Computed values

GGA-PBEsol run on Hf3ZrN4O2 (Amm2) (remark: doubtful: it relaxed to a cell whose proportions differ from the given one's by over 8%) finished: volume = 17 Å³/atom
BLYP run on Ag3Sn (I4/mmm) finished: calculated band gap = 0.0 eV [experiment: Ag3Sn (Pmmn): band gap 0 eV (a metal, no gap)]
HSE06 hybrid DFT run on YSc2ZrSb2 (I4mm) finished: density of states within about 0.2 eV of the Fermi level = 0.602 states/eV per atom
WC run on Fe2CoNi3 (Cmmm) (remark: doubtful: it includes the strain energy of another functional's geometry) finished: formation energy = -0.1 eV/atom
r2SCAN+D3(BJ) run on In3Se2S (P3m1) finished: lattice constant a = 3.974 Å, lattice constant c = 24.96 Å
PET-OMAD-S (machine-learned potential) run on Au3In5Sb (Imm2) finished: volume = 24 Å³/atom
HSE06 hybrid DFT run on Cu2Cr3SbS8 (R-3m) finished: density of states within about 0.4 eV of the Fermi level = 0.118 states/eV per atom, spin polarisation near the Fermi level = 18.40 %, largest spin moment on one atom = 2.877 μB
rev-vdW-DF2 run on Nb2W8Mo (C2/m) finished: density of states within about 0.4 eV of the Fermi level = 0.427 states/eV per atom
r2SCAN meta-GGA run on CrNi14Ga (P4/mmm), neutral Ni vacancy (site 3 of 5), 32-atom cell finished: density of states within about 0.4 eV of the Fermi level = 1.096 states/eV per atom, spin polarisation near the Fermi level = -43.42 %, net spin moment of the cell = 22.34 μB, largest spin moment on one atom = 2.793 μB
r2SCAN meta-GGA run on L21 CrCo2Ge, Vac_Cr⁰, 32-atom simulation cell, with respect to the elemental phases finished: formation energy = 1.9 eV
WC run on Hf3Ti4N7 (I4mm) finished: density of states within about 0.4 eV of the Fermi level = 0.396 states/eV per atom
HSE06 hybrid DFT run on AuAg2S2(101) surface (I4/mmm), 3.6-Å-thick slab finished: density of states within about 0.2 eV of the Fermi level = 0.203 states/eV per atom
HSE06 hybrid DFT run on PdNi2Au3Sn6(10-10) surface (P-3m1), 7.1-Å-thick slab finished: density of states within about 0.2 eV of the Fermi level = 0.445 states/eV per atom
GGA-PBEsol run on Mg3Ir2RhIn3 (P-62m) finished: lowest optical phonon at the zone centre (negative if imaginary) = 61.89 cm⁻¹
r2SCAN meta-GGA run on In2Ge2O7 (Fd-3m), Cu_Ge, on 1 of 8 sublattice sites finished: calculated widest gap near the Fermi level = 0.622 eV, calculated gap between filled and empty levels = 0.331 eV [experiment: undoped In2Ge2O7 (C2/m): band gap 4.43 eV]
GGA-PBEsol run on GaAl3Sb4 (Cc), Vac_Sb⁰ (site 4 of 4), 32-atom simulation cell, with respect to the elemental phases finished: formation energy = 3.2 eV
r2SCAN meta-GGA run on Hf3ZnGa3 (C2/m), Cd_Ga (next to 1 Ga, 5 Hf and 3 Zn), on 1 of 18 sublattice sites finished: lattice constant a = 10.08 Å, lattice constant b = 3.986 Å, lattice constant c = 13.14 Å, mean distance from the doped site to its 9 nearest neighbours = 2.813 Å, change in volume per atom = 0.902 %
SG4 run on InAl2N3(010) surface (Cc), 4.9-Å-thick slab (remark: doubtful: it includes the strain energy of another functional's geometry) finished: surface energy = 2.0 J/m2
r2SCAN+rVV10 run on BaCuCrS3 (P21/m) finished: largest spin moment on one atom = 2.914 μB
HISS run on Ag2HgGeS3Te (Cm), (010) surface, 12.0 Å film (remark: doubtful: it includes the strain energy of another functional's geometry) finished: surface energy = 0.3 J/m2
GGA-PBEsol run on SrCaRhGa (R3m) (remark: without LO-TO splitting) finished: highest zone-center phonon = 232 cm-1
HISS+SOC run on K2NaNbSe4, film with its surfaces parallel to the (100) planes, thickness t ≈ 12 Å (ordered-cell indices) finished: calculated band gap = 2.7 eV
optB86b-vdW run on TiTaSi (P31m), Ge_Si (6-fold site), on 1 of 9 sublattice sites (remark: doubtful: it includes the strain energy of another functional's geometry) finished: substitution energy = 0.4 eV
optPBE-vdW run on BaPdInSn2, film with its surfaces parallel to the (100) planes, thickness t ≈ 10 Å (ordered-cell indices) finished: density of states within about 0.2 eV of the Fermi level = 0.611 states/eV per atom
r2SCAN meta-GGA run on Al2CO(110) surface (I-42d), 6.2-Å-thick slab finished: ionization potential = 5.4 eV
DFT-LDA run on Ag5Al2 (I4/mmm), (110) surface, 4.3 Å film finished: work function = 4.5 eV
MS1 run on TiSe2 (P-3c1) (remark: doubtful: the result may owe much to the strain of another method's geometry) finished: density of states within about 0.4 eV of the Fermi level = 0.251 states/eV per atom
GGA-PBEsol run on TaNb6C3N4 (Cm), Vac_Nb⁰ (site 4 of 6), 42-atom supercell finished: density of states within about 0.4 eV of the Fermi level = 0.407 states/eV per atom
r2SCAN meta-GGA run on ScWO4(010) surface (Cmmm), 6.9-Å-thick slab finished: surface energy = 0.8 J/m2
GGA-PBEsol run on PtPd2Ni5Ge8 (Pm), Ru_Pd (next to 6 Ge, 2 Ni and 2 Pt), on 1 of 4 sublattice sites finished: density of states within about 0.4 eV of the Fermi level = 0.315 states/eV per atom
GGA-PBEsol run on TiCoAl4 (Amm2), neutral Co vacancy, 36-atom cell finished: density of states within about 0.4 eV of the Fermi level = 0.563 states/eV per atom
r2SCAN meta-GGA run on Ga5AlSb6 (Pm), Ga_Sb⁰ (site 2 of 6), 24-atom supercell finished: mean outward shift of the defect site's first shell of neighbours = -0.141 Å, largest shift of a host atom = 0.167 Å